r²SCAN+U shifted to the HSE06 gap gives Li4MnRhO6 in C2 a static refractive index n(0) of 2.35, an electronic dielectric constant of 5.53, a n(589 nm) of 2.62, a Δn(λ → ∞) of 0.246, a birefringence Δn at 589 nm of 0.399 and a direct optical absorption onset E$_{onset}$ at 1 μm⁻¹ of 1.72 eV.
r²SCAN+rVV10 shifted to the HSE06 gap predicts that TlAgCa$_2$Br$_6$ in No. 146 has a static refractive index n(0) of 1.91, an electronic dielectric constant of 3.64, a n(589 nm) of 1.96, a Δn(λ → ∞) of 0.028, a birefringence Δn at 589 nm of 0.031 and an Abbe value of 25.